DFT results

At the PBE+D3(BJ) level, rhombohedral ordered In0.5Ga0.5Se0.5Te0.5 [R3m, rhombohedral] (remark: without LO-TO splitting) shows a highest optical phonon frequency at Γ of 250 cm⁻¹.
According to HSE06@PBE, a sheet of gallium monotelluride (GaTe) (+1% biaxial strain in its plane) has a calculated minimum direct band gap of 2.264 eV.
At the DFT (PBEsol) level, monoclinic SrHfC4 [C2/m, monoclinic] shows an average of the 10 shortest interatomic distances from the Hf site of 2.435 angstrom.
According to PET-OMat-S (machine-learned potential), orthorhombic Si2GeO6 [C222, orthorhombic] (+0.8% uniaxial strain along [100]) has an elastic strain energy of 0.370 meV atom⁻¹ and a uniaxial stress (tension positive) of 0.976 GPa.
At the DFT (PBEsol) level, cubic W6PtAl [Pm-3, cubic] shows a DOS within ~0.2 eV of EF of 0.420 states/eV per atom.
According to r2SCAN meta-GGA, rhombohedral Na2Mn3InO8 [R-3m, rhombohedral] has a net spin moment of 0.71 μB/atom.
At the MACE-MPA-0 (machine-learned potential) level, cubic CTiO4 [F-43m, cubic] shows a volume of 16.5 Å3/atom.
At the HSE06@PBE level, trigonal ordered Ga0.625Al0.375Se0.75S0.25 [P3m1, trigonal] shows a calculated band gap of 1.66 eV.
At the PET-OMAD-S (machine-learned potential) level, tetragonal MgScSe2I [I-4m2, tetragonal] (remark: without LO-TO splitting) shows a highest optical phonon frequency at Γ of 302 cm⁻¹.
At the DFT (PBEsol) level, Ga3GdO6 [Cm] shows a volume of 12.1 Å3/atom.
At the DFT (PBEsol) level, monoclinic ordered GaP0.5As0.5 [Cm, monoclinic] shows a distance from phosphorus to the closest atom in its first coordination shell of 2.334 angstrom and a distance from phosphorus to the furthest atom in its first coordination sphere of 2.388 angstrom.
According to rev-vdW-DF2, hexagonal In2PCl [P-6m2, hexagonal] (at 4 GPa) has a lattice constant a of 4.071 angstrom, a c-axis length of 15.78 angstrom, a crystallographic density Dx of 4.343 g/cc, an average distance from each atom to its closest neighbor of 2.615 angstrom, a distance from indium to the closest atom in its first coordination shell of 2.446 angstrom and a distance from indium to the furthest atom in its first coordination sphere of 2.783 angstrom.